Sn monomer on Nb(110) by r2SCAN+rVV10 => distance to the nearest Nb atom (at the easiest hop's saddle) 2.81 Å, height above the clean surface's outermost atom (at the easiest hop's saddle) 2.26 Å, Bader charge (at the easiest hop's saddle) -0.37 e, magnitude of its Hirshfeld spin moment (at the easiest hop's saddle) 0.00 μB